First-principles data

Within r²SCAN+rVV10, the (11-1) facet of Cd2Mg2Te3Se (space group C2, No. 5) is found to have a semilocal EA of 3.94 eV and a depth of the valence band maximum below the vacuum level in semilocal DFT of 5.90 eV.